When Ru(PF3) adsorbed on Ru(0001) precovered with 5.9 CO per nm² (1.02 nm² cell) is calculated with rev-vdW-DF2 (remark: a bond is so stretched that an adsorbate may be little more than its pieces; a ligand is bound by another atom than usual), the d_min(P–Ru), adsorbate P to surface Ru is 2.20 Å. We ran optB86b-vdW on a bilayer of H-WSTe (S-W-Te from the bottom) sliding from AbA BcB to AbA CaC stacking (site letters run upward through the stack, cations lowercase and anions uppercase) (remark: not checked against measurements; rough, as the gap is nearly or fully closed; sensitive to the choice of valence shells) and found that its interlayer binding energy (in AbA BcB stacking) is 26.42 meV/Å², its E_b for sliding out of AbA BcB stacking is 25.95 meV per unit cell, its sliding barrier per area (out of AbA BcB stacking) is 2.680 meV/Å², its interlayer sliding barrier starting from the AbA CaC configuration is 9.19 meV per unit cell and its peak interlayer shear stress (out of AbA BcB stacking) is 630 MPa. We ran ωB97M-V/C-PCM//B3LYP-D4 on the breaking of the Si-N bond by OH⁻(aq) in SiN_x modeled as the cluster SiF3-NHSiH3 (2 added explicit waters, c(etchant) = 1 mol/L, along the associative path) (remark: this method missed its lab check) and found that its free energy of the pre-reaction complex with respect to the isolated reactants at 25 °C is -13.1 kJ mol⁻¹, its relative Gibbs energy of TS1 (Si-O bond forming and H transfer, 25 °C, separated reactants taken as zero) is 12.6 kJ mol⁻¹, its relative Gibbs energy of intermediate 1 (adduct, 25 °C, separated reactants = 0) is -96.0 kJ mol⁻¹, its G(TS2) − G(separated reactants) for H transfer at 25 °C is -31.9 kJ mol⁻¹, its G(INT2, adduct) − G(separated reactants) at 25 °C is -34.8 kJ mol⁻¹ and its Gibbs free energy change from the separated reactants to the product complex at 25 °C is -116.8 kJ mol⁻¹. We ran PW6B95-D3(BJ)//ωB97X-D3(BJ) on the gas-phase proton-transfer reaction BCl2F + HF → BClF2 + HCl (remark: the same calculation in ωB97M-V missed its lab check on activation energies) and found that its enthalpic barrier at 298 K from infinitely separated reactants along the singlet reaction path is 50.8 kJ mol⁻¹. We ran r2SCAN+rVV10 on the band of the Si-O stretch of OH bonded to Mo and Si (one mode per cell) at the reacting site after the step O-MoOCl3* + H → O-MoOCl2* + HCl (earlier: MoOCl4 binds at O-H and loses Cl as HCl) on α-cristobalite SiO2(101) surface with 4.9 single silanol groups per nm² (1.6 nm² surface cell) (remark: such values missed their lab check in r2SCAN+rVV10; the product may have lower forms; less sure, as it couples to atoms that were held) and found that its harmonic frequency is 830 cm^-1. When gaseous Rh(C2H4)2Br is calculated with ωB97X-D3(BJ), the dipole moment is 4.95 D. We ran r2SCAN-D4/SMD//B3LYP-D4 on the cleavage of the Si(OH)-Si backbond by NH2O⁻ in water at a corner of the H-capped Si10 cage model of Si(111) (3 added explicit waters, c(etchant) = 1 mol/L, along the associative path) (remark: this method missed its lab check) and found that its free energy of the pre-reaction complex with respect to the isolated reactants at 25 °C is -28.8 kJ mol⁻¹, its relative Gibbs energy of TS1 (Si-O bond forming and H transfer, 25 °C, separated reactants taken as zero) is 6.1 kJ mol⁻¹, its relative Gibbs energy of intermediate 1 (adduct, 25 °C, separated reactants = 0) is -7.3 kJ mol⁻¹, its G(INT2) − G(separated reactants) at 25 °C (bond broken, new group on the center) is -0.5 kJ mol⁻¹, its ΔG(TS3, H transfer) vs. separated reactants at 25 °C is 6.6 kJ mol⁻¹ and its Gibbs free energy change from the separated reactants to the product complex at 25 °C is -74.2 kJ mol⁻¹. When Mo substituting for Si at the (112)[1-10] symmetric tilt grain boundary in C11b WSi2 (one solute atom per 0.82 nm²) is calculated with DFT-r2SCAN (remark: not checked against measurements; the solute relaxes over 1 Å off that site), the E_seg,min (from a substitutional site in bulk WSi2, negative if bound) is -2.82 eV. We ran ωB97M-V/SMD//B3LYP-D4 on the aqueous cleavage of the Si-Si bond of SiH2(SiH3)-SiH3 (a cluster model of silicon) by F⁻ (4 further explicit waters, etchant at 1 mol/L, associative path) (remark: this method missed its lab check) and found that its in vacuo electronic energy contribution to the free energy of activation at 25 °C is -3.2 kJ mol⁻¹, its ΔΔG‡_solv (continuum model, 25 °C) is 58.4 kJ mol⁻¹, its zero-point energy contribution to the Gibbs free energy of activation at 25 °C is -5.9 kJ mol⁻¹, its thermal enthalpy contribution to ΔG‡ at 25 °C is -1.6 kJ mol⁻¹ and its −TΔ‡S (25 °C) is 55.1 kJ mol⁻¹. We ran r2SCAN with half a core hole on an O atom (neighbours Ga at 1.87 Å (which has 5 O), Ga at 1.90 Å (5 O), Zn at 1.93 Å (4 O)) in amorphous InGaZnO4 of low density (5.53 g/cm³) (defect-free, quenched sample 7, 1 eV broadening, energy scale calibrated to ZnO's measured peak) (remark: such values missed their lab check; a learned potential made the glass) and found that its O K-edge absorption threshold (taken at a cross-section of 0.25 Mb) is 532.60 eV, its centroid energy of the O K-edge absorption spectrum between 528 and 548 eV is 539.13 eV, its O K-edge XAS peak position (1st of 3 peaks) is 535.5 eV, its absorption peak position E_peak at the O K edge (peak 2 of 3) is 538.9 eV and its energy of the 3rd of 3 peaks in the O K-edge XAS spectrum is 546.9 eV. When Ta on one Ti site 2.2 Å below the TiN(100) surface is calculated with RPBE on rescaled rev-vdW-DF2 geometries (remark: the same calculation in rev-vdW-DF2 missed its lab check on pure metals), the ΔE_sub (Ta from Ta(s), Ti to Ti(s)) is 1.57 eV. We ran DFT-HSE06 on Ga_Si near the a-SiO2/a-InGaZnO4 interface (distance to interface 2 = 1.8 Å, in a-SiO2, O coordination number 4) (remark: one site in one model) and found that its total spin magnetic moment (q = -1) is 0.00 Bohr magnetons, its distance from the Ga atom to its nearest bonded neighbor, O, in the -1 charge state is 1.765 Å and its q_IAO(Ga), charge state -1 is 1.20 e.